Simulation summary

BN, V_N (q = 0) in a sheet, supercell size: 32 atoms / MS2 / electron affinity χ 2.4 eV
ordered In₂Te₂.₅S₀.₅, 2D slab / DFT (PBE) / work function 5.3 eV
ordered In₀.₇₅Ga₀.₂₅Te₀.₂₅Se₀.₇₅ in P3m1, no. 156, V_Ga (q = 0), supercell size: 32 atoms / PBE+D3(BJ) / computed energy separation between the highest filled and lowest empty states 0.000 eV
TiIrO₄ in Cmmm, no. 65, (1 0 0) face, 9.6 Å slab / RPBE / computed VBM–CBM gap 0.0 eV
InAlN2 in I-42d, neutral Cu interstitial, 32-atom cell, from the pure elements / SevenNet-l3i5 (machine-learned potential) / E_form 3.5 eV
WReS2Te2 in Pm / PBE+D3(BJ) / cell length a 5.622 Å / lattice constant b 3.267 Å / lattice parameter c 6.960 Å / crystallographic density D_x 9.089 g cm⁻³ / average nearest-neighbour interatomic distance 2.489 Å / conventional unit cell angle β 99.82 deg
WC-type NbN in P-6m2, (11-20) surface, 5.9 Å film / DFT (PBEsol) / work function 4.1 eV [experimental value: NbN (phase not stated): work function 3.92 eV]
OsSe2 in Pnnm, (010) surface, 8.9 Å film / PW91 / work function 4.9 eV
ordered NaTa₀.₅Nb₀.₅O₃ in R3̄, no. 148, (112̄0) face, 11.0 Å slab / PW91 / E_vac − E_VBM 6.6 eV
Nb₂CN in P3m1, no. 156, (112̄0) face, 9.8 Å slab / PW91 / computed VBM–CBM gap 0.0 eV
IrO2 in P42/mnm / DFT (PBE) / density of states within about 0.2 eV of the Fermi energy 0.478 states/eV per atom
LaAlH₆ in R3̄m, no. 166, (112̄0) face, 12.9 Å slab / DFT (r2SCAN) / electron affinity χ 2.9 eV
In₂GaP₂Sb in P3m1, no. 156, (112̄0) face, 4.3 Å slab / DFT (PBEsol) / E_vac − E_VBM 5.2 eV
CdPbSSe in R3m, no. 160, Zn_Cd, 1-in-7 replacement / PBE+D3(BJ) (remark: doubtful: it includes the strain energy of another functional's geometry) / substitutional energy 0.3 eV
TaSiC₂ in R3m, no. 160 / DFT (PBEsol) (remark: without LO-TO splitting) / highest phonon wavenumber at q = 0 (without LO–TO splitting) 719 cm-1
HfTe₂ in P3̄m1, no. 164, 2D slab, 3 layers thick / PBE+D3(BJ) / cleaving energy 0.5 J/m2